Simulation summary

[MGGAC] potassium lithium lanthanum chloride KLi₂LaCl₆ (R3, rhombohedral) (remark: doubtful): hole mass (harmonic mean over directions) = 4.111 m_e
[PBEsol] MgLa₂Co₂ intermetallic (Cmmm, orthorhombic), magnetic moments reversed on every other (001) plane: density = 6.083 g/cm³, mean distance to the nearest neighbour = 2.669 Å
[r2SCAN] Hf3Pd2Ni2P4 (Pm): volume = 15.4 Å³ per atom
[BEEF-vdW] As₂ClNdO₄ (P4/mmm, tetragonal): volume = 15.2 Å³ per atom
[PBEsol] lanthanum aluminum titanium oxide LaAlTiO₅ (C2/c, monoclinic), biaxially strained by -3% in the (001) plane: volume = 11.9 Å³ per atom
[r2SCAN] VAl₁₂ intermetallic (Im-3, cubic): density of states within about 0.4 eV of the Fermi level = 0.491 states/eV per atom
[r2SCAN] lithium sulfide LiS (P6₃/mmc, hexagonal), (0001)-plane biaxial strain: +4.5%, cell clamped out of plane: hole mass (harmonic mean over directions) = 0.927 m_e, energy relative to the unstrained cell = 20.26 meV/atom, mean in-plane stress, positive in tension = 4.072 GPa
[r²SCAN+D3(BJ)] C₃H₇PO₂ (P-1, triclinic): volume = 10.1 Å³ per atom
[mTASK] Cd2SnSSe2 (P-3m1): median energy of the optical transitions = 4.136 eV
[HSE06] In₂S₂Se₃ (Cm, monoclinic): calculated band gap = 2.44 eV
[optB88-vdW] Pb2In2S3Po2 (P-3m1), +1.6% biaxial strain in the (0001) plane: density of states within about 0.2 eV of the Fermi level = 0.077 states/eV per atom
[r2SCAN] V6SnSb (Pm-3) (remark: doubtful: the cells may be in different spin or electronic states, so their differences needn't come from the stated change): density of states within about 0.2 eV of the Fermi level = 0.983 states/eV per atom, shear modulus (Hill average) = 62.43 GPa, Young's modulus (Hill average) = 168.0 GPa, elastic constant C11 = 326.2 GPa, elastic constant C12 = 108.7 GPa, elastic constant C44 = 42.30 GPa
[PBEsol] As₂GaIn₄P₃ (Cm, monoclinic): volume = 25.3 Å³ per atom
[r²SCAN+rVV10] HfSn2PtSe8 (P3m1): volume = 24.9 Å³ per atom
[r²SCAN+D3(BJ)] C₁₀H₁₀Br₆IN₂P (C2/m, monoclinic), under 1 GPa pressure: volume = 14.9 Å³ per atom
[HSE06] FePd2Cu (I4/mmm), spins 90° spiral: calculated band gap = 0.00 eV
[PBEsol] potassium cobalt bromide KCoBr₃ (P6₃/mmc, hexagonal), FM state: net magnetic moment = 0.56 μB per atom
[LAK] AlB₄N₅ (I-4m2, tetragonal): volume = 6.8 Å³ per atom
[HSE06] Ba₃Ge₂O₆Sr (P-3m1, trigonal), biaxially strained by +2% in the (10-10) plane: volume = 19.1 Å³ per atom
[PBEsol] Cu₆InSn intermetallic (P-6m2, hexagonal), in the Ag₆InSn lattice: density of states within about 0.2 eV of the Fermi level = 0.368 states/eV per atom
[PBEsol] URuGa₅ intermetallic (P4/mmm, tetragonal), +1.2% shear, axes [110] and [001] (remark: not the ground state): net magnetic moment = 0.22 μB per atom
[LDA] CaCl₆CsSb (P312, trigonal): mean electron effective mass = 0.98 electron masses
[PBEsol] scandium vanadium iron carbide ScVFe₂C (P4/mmm, tetragonal): shear modulus (Hill average) = 73.42 GPa, Young's modulus (Hill average) = 198.0 GPa, elastic constant C11 = 366.9 GPa, elastic constant C12 = 158.4 GPa, elastic constant C13 = 113.3 GPa, elastic constant C33 = 460.1 GPa
[LDA] Rb2MoF6 (P-3m1): volume = 14.9 Å³ per atom
[PET-MAD-S 1.6 (machine-learned potential)] AlAsGa₂P₂ (Pmm2, orthorhombic): shear modulus (Hill average) = 45.36 GPa, Young's modulus (Hill average) = 112.8 GPa, Poisson's ratio (Hill average) = 0.244, Vickers hardness (empirical estimate) = 6.849 GPa, longitudinal speed of sound in a polycrystal = 5.811 km/s, transverse speed of sound in a polycrystal = 3.381 km/s
[r2SCAN] Sr₂CdAl₇ intermetallic (P-4m2, tetragonal): bulk modulus = 57 GPa
[PBEsol] La₂Mn₁₇ intermetallic (R-3m, rhombohedral) (remark: doubtful): bulk modulus = 147 GPa
[PBE0] Tl2PdS2 (Cmc21): calculated band gap = 1.08 eV
[r²SCAN+D3(BJ)] C₁₆H₄I₄N₄ (P-1, triclinic): calculated smallest direct gap = 1.522 eV
[MACE-MPA-0 (machine-learned potential)] KAgRuCl6 (P312): shear modulus (Hill average) = 3.78 GPa, Young's modulus (Hill average) = 10.23 GPa, elastic constant C11 = 23.92 GPa, elastic constant C12 = 14.72 GPa, elastic constant C13 = 7.02 GPa, elastic constant C33 = 11.55 GPa
[vdW-DF-cx] F₃PS (Pmn2₁, orthorhombic), under 8 GPa pressure: hole mass (harmonic mean over directions) = 1.387 m_e
[PBEsol] barium tantalum oxide BaTaO₃ (Pm-3m, cubic): density of states within about 0.2 eV of the Fermi level = 0.229 states/eV per atom, shear modulus (Hill average) = 100.2 GPa, Young's modulus (Hill average) = 257.1 GPa, elastic constant C11 = 391.1 GPa, elastic constant C12 = 100.0 GPa, elastic constant C44 = 77.78 GPa